Compound & Symmetry & Method & ρ × λ (worst axis) [×10⁻¹⁶ Ω m²] \\
\hline
Pd-Ag-Sn compound Pd$_{8}$AgSn$_{2}$ & Immm, no. 71 & r²SCAN & 17.5 \\